[HSE] α-gallium mononitride, Na_Ga defect, charge -2: on-site force constant of Na (softest direction) = 8.0 eV/Å², on-site force constant of Na (intermediate direction) = 8.9 eV/Å², on-site force constant of Na (stiffest direction) = 8.9 eV/Å²
[r²SCAN] zincblende Ge0.5Si0.5 [F-43m], Na_i defect, ordered model, charge +1: on-site force constant of Na (in any direction) = 7.6 eV/Å²
[GGA-PBEsol] MgO [Fm-3m], Na on Mg's site, charge -1: on-site force constant of Na (in any direction) = 9.3 eV/Å²
[HSE] diamond (carbon), Na_C defect, charge +1, 2 unpaired electrons (remark: its small supercell probably lowers the symmetry; rough, as its spin state depends on the k-points): on-site force constant of Na (softest direction) = 16.2 eV/Å², on-site force constant of Na (intermediate direction) = 17.8 eV/Å², on-site force constant of Na (stiffest direction) = 17.9 eV/Å²
[HSE] β-trisilicon tetranitride [P63/m], Na_Si defect, charge -3 (remark: its small supercell probably lowers the symmetry): on-site force constant of Na (softest direction) = 9.2 eV/Å², on-site force constant of Na (intermediate direction) = 12.2 eV/Å², on-site force constant of Na (stiffest direction) = 15.6 eV/Å²
[r²SCAN] monoclinic gallium sesquioxide, Na_Ga defect, octahedral Ga site, charge -2: on-site force constant of Na (softest direction) = 5.9 eV/Å², on-site force constant of Na (intermediate direction) = 9.3 eV/Å², on-site force constant of Na (stiffest direction) = 10.2 eV/Å²
[GGA-PBEsol] ZB indium monophosphide, Na_In defect, charge -2 (remark: its small supercell probably lowers the symmetry): on-site force constant of Na (softest direction) = 4.0 eV/Å², on-site force constant of Na (intermediate direction) = 4.2 eV/Å², on-site force constant of Na (stiffest direction) = 4.3 eV/Å²